- beta-Ga2O3 (C2/m, no. 12), lithium-on-gallium substitution adjacent to a beryllium-on-gallium substitution, charge 0, spin 1/2, on the Ga site with 4 O at a mean 1.84 Å and the Ga site with 4 O at a mean 1.84 Å, about C1 symmetry, nucleus: O with 2 Ga at 1.87 to 1.96 Å and 1 Li at 1.93 Å, with the most spin: PBEsol on HSE06 geometries isotropic ¹⁷O hyperfine coupling a -46.5 MHz, axial ¹⁷O hyperfine coupling b (A∥ = a + 2b) -81.5 MHz, quadrupole coupling eQVzz/h of ¹⁷O -5.86 MHz, net spin on the atom (in its Voronoi cell) 0.527 electrons
- amorphous In-Zn-O with In:Zn = 1:2, O atom (bonded to 2 In and 2 Zn; 3.38 Å from the defect) at an O vacancy holding one H (charge +1; as H on metal; the missing O was bonded to 3 Zn; nearest metals Zn at 1.7 Å, Zn at 1.8 Å, Zn at 2.7 Å, Zn at 2.9 Å and Zn at 3.2 Å): HSE06 on r2SCAN geometries (remark: such values missed their lab check; a learned potential made the glass) quadrupole coupling C_Q of ¹⁷O -2.67 MHz
- Ta(NH3)I5* → Ta(NH2)(HI)I4* on the N-terminated ε-TaN(10-11) surface: r2SCAN+rVV10//rev-vdW-DF2 (remark: the same calculation in rev-vdW-DF2 missed its lab check; the path may rise further; only an estimate, as no saddle converged; further bonds break past the saddle; the top lies below the separated reactants or products) activation barrier from the adsorbed reactant 0.81 eV
- Ge(100)-p(2×2) (clean, buckled dimers), C atom (bonded to H and 2 C; C-C 1.38 to 1.48 Å) of intact adsorbed Pt(MeCp)Me3, coverage 0.78 per nm²: r2SCAN on r2SCAN+rVV10 geometries (remark: partly dissociated, with a bond stretched by over 18%; at best metastable, as a reacted form is lower; less sure, as electrons probably drifted into a level that the hole pulls down) Bader charge of C (with the core hole, counting its charge) -1.21 e, adsorbate's gain of Bader electrons with the core hole (which overstates the charge transfer) 0.38
- intermediate formed during Sn–O scission of the SnO2 model cluster Sn(OH)3-OSn(OH)3 by aqueous H3PO4, 3 further explicit waters, etchant at 1 mol/L, a path on which the metal first binds the new group; at this point: with the bond whole and a new group other than water on the metal: B3LYP-D4/C-PCM Sn-O distance (bond to the leaving group) 2.135 Å
- La(C5H7O2)(OH)(H2O)4⁺ (aq), distorted pentagonal bipyramidal, singlet, ligand bound by 2 carbonyl O; ligand, in any protonation state: acetylacetonate: B3LYP-D4/C-PCM with no outer waters O-H bond length of the most positive H 0.970 Å, zero-point energy 561.2 kJ/mol, coordination number of La 7
- rutile TiO2, osmium-on-titanium substitution, charge -1, spin 1/2, about C2h symmetry, nucleus: Ti with 6 O at 1.93 to 2.03 Å, 3.58 Å from the atom with the most spin, mean of 4 alike: hybrid DFT (HSE06) net spin on the atom (in its Voronoi cell) 0.011 electrons, net d spin on the atom (in its PAW sphere) 0.011 electrons
- Si2N2O, struck O lattice atom, sinoite structure, axes c < b < a, bonded to 2 Si, 200-atom cell at 0 K, kicked along [-0.18 0.26 1], 61° from pointing at a bonded neighbour, on a line that passes 1.3 Å from the N atom 2.5 Å ahead, one trajectory after a recoil of 18.8 eV: r2SCAN molecular dynamics closest O-Si approach in the cell 1.46 Å, closest Si-Si approach in the cell 2.31 Å